DFT results

Calculations on a substitutional Ni atom in the top layer of Rh(100) with BEEF-vdW on rescaled rev-vdW-DF2 geometries (remark: the same calculation in rev-vdW-DF2 missed its lab check on pure metals; run without spin, though it may be magnetic) yield a substitutional formation energy referenced to ferromagnetic solid Ni and to solid Rh of 0.01 eV and an impurity segregation energy, E(this site) − E(same site type 3.7 Å deep) of -0.22 eV.
Calculations on a surface Ru atom (bonded to 9 Ru, and to N of the adsorbate; 0.1 Å above the adsorbate-free surface's top heavy atom; one of 4 alike) beside the adsorbed product of the step N2H4 → NH2* + NH2* (N2H4 dissociates at its N-N bond) on pristine ruthenium (0001) substrate (surface coverage 0.99 nm⁻²) with r2SCAN on r2SCAN+rVV10 geometries (remark: the product may have lower forms) yield a net Bader charge of the ruthenium atom in the ground state of 0.14 e and a Bader atomic charge q(Ru) in the core-hole final state, hole charge counted of -0.15 e.
Calculations on the gas-phase dissociative electron attachment e⁻ + GaMe(hfac) → Ga(hfac)⁻ + CH3 (hfac: hexafluoroacetylacetonato) with r2SCAN-D4//ωB97X-D3(BJ) (remark: not checked against measurements) yield a thermochemical threshold at 0 K of -0.56 eV.
With LDA, we obtain for polar orthorhombic ZrO$_2$ doped with 6.25% Y (cation-site basis) with both compensating (1.56%) and uncompensated (1.56%) vacancies on the O sites (stress-free, Zr$_{30}$Y$_2$O$_{62}$ SQS supercell, one configuration) (remark: not checked against measurements) a unit-cell parameter a of 5.215 angstrom, a b-axis lattice parameter of 5.028 angstrom and a cell parameter c of 5.053 angstrom.
With detailed balance with unit sticking on optB88-vdW//rev-vdW-DF2, we obtain for CH$_3$ adsorbed on Si-terminated t-MoSi$_2$(112) (remark: the same calculation in rev-vdW-DF2 missed its lab check on binding energies) a log10 of the desorption rate constant in s⁻¹ at 200 °C of -12.5, a log10 of the desorption rate constant in s⁻¹ at 300 °C of -7.5 and a log10 of the desorption rate constant in s⁻¹ at 400 °C of -4.1.
With r2SCAN-D4//ωB97X-D3(BJ), we obtain for the gas-phase dissociative ionization e⁻ + GeCl2(py) → GeCl(py) + Cl⁺ + 2 e⁻ (py: pyridine) (remark: not checked against measurements) a thermochemical threshold at 0 K of 16.93 eV.
Calculations on the Co/Si-terminated CoSi(100) slab with C substituted for one of its top-layer Si atoms with r2SCAN+rVV10 on rescaled rev-vdW-DF2 geometries (remark: the same calculation in rev-vdW-DF2 missed its lab check on pure metals; the slab may have a lower magnetic state; the clean slab may be magnetic) yield a C-on-Si formation energy E$_{form}$ (chemical potentials: gas-phase CH$_4$ − 2 H$_2$ for C, elemental solid for Si) of 3.87 eV.
Calculations on the reaction Ru(chd)(CO)3 → RuC9H8O3* (in which its Ru-C bond parts; Ru(chd)(CO)3 = tricarbonyl(1,3-cyclohexadiene)ruthenium) on bare Pt(111) (1.07 nm² cell, gas at 10 Pa) with transition-state theory on optB88-vdW//r2SCAN+rVV10 (remark: r2SCAN+rVV10 missed its lab check on sticking probabilities; its electronic state is in doubt; the adsorbed molecule has a nearly broken bond; the saddle may be that of another motion; with estimated vibrations) yield a log10 of the forward rate constant from the adsorbed state (s⁻¹) at 250 °C of -4.7.
With r2SCAN+rVV10, we obtain for wurtzite AlN containing 33.3 at.% erbium relative to total cations (stress-free, single Al$_{32}$Er$_{16}$N$_{48}$ special quasirandom structure, lowest-barrier path found without constraints for polarization reversal in 48 formula units) (remark: 4f levels left out) a V/N$_{cation}$ at the transition state of 25.29 Å³, a c/a at the transition state of 1.588 and a computed band gap E$_g$ (at the transition state) of 3.1 eV.
Calculations on Li$_2$BaMg$_2$Si$_2$ in R$\bar{3}$m, #166 (r²SCAN geometry) with PBEsol + Boltzmann transport with a constant mean free path (remark: the same calculation in r2SCAN missed its lab check; it has a gap, or nearly one, in some functional, so may be no metal) yield a low-field ordinary Hall constant at 295 K for a field applied along the a direction (positive if hole-like) of -30.5 ×10⁻¹⁰ m³/C, a low-field ordinary Hall coefficient R$_H$ at 295 K for B ∥ c of 20.9 ×10⁻¹⁰ m³/C and a directional mean of the ordinary Hall coefficient for ω$_{cτ}$ ≪ 1 at 295 K (R$_H$ < 0 for electrons) of -13.4 ×10⁻¹⁰ m³/C.
Calculations on aqueous-phase scission of the yttrium–oxygen bond in YCl$_2$(H$_2$O)-OY(OH)$_2$(H$_2$O) (a molecular model for Y$_2$O$_3$) by H$_2$O$_2$ (whose oxygen–oxygen bond stays intact) (3 added explicit waters, c(etchant) = 1 mol/L, via initial addition of the new group to the metal) with ωB97M-V/C-PCM//B3LYP-D4 (remark: this method missed its lab check; the metal has fewer neighbors than in many solids, so may react far more easily than its film; the metal may hold too few waters; ωB97M-V's barriers on metals are below measured ones; forms with a further bridge, which can be much lower, were left out) yield a ΔG‡ at 25 °C (maximum rise in G from the reactants or any prior minimum) of 56.9 kJ mol⁻¹ and a log10 k (Eyring, per bond, k in s⁻¹, 25 °C, 1 M etchant) of 2.8.
With ωB97M(2)//PBE0-D3(BJ), we obtain for the gas-phase reaction Ge(OEt)4 → Ge(OH)(OEt)3 + C2H4 (remark: not checked against measurements) a reaction enthalpy at 298 K of 58.3 kJ mol⁻¹.